Calculated properties

CoSi (P2_13), helium at an interstitial site (He_i), most stable site, He next to 2 Co and 1 Si by r2SCAN meta-GGA -> vibrational energy ħω of He in the fixed host (lowest of three modes) 62 meV, vibrational energy ħω of He in the fixed host (middle of three modes) 70 meV, vibrational energy ħω of He in the fixed host (highest of three modes) 82 meV
Pt (Fm-3m), helium diffusing interstitially, at the highest saddle for diffusion in three dimensions, He next to 4 Pt by r2SCAN meta-GGA (remark: run without spin, though r2SCAN would give the crystal moments) -> vibrational energy ħω of He in the fixed host (lower of two modes across the path) 63 meV, vibrational energy ħω of He in the fixed host (higher of two modes across the path) 93 meV